crystal	functional	average Fermi velocity [10⁵ m/s]
CsCl-type AlIr	GGA-PBE	3.955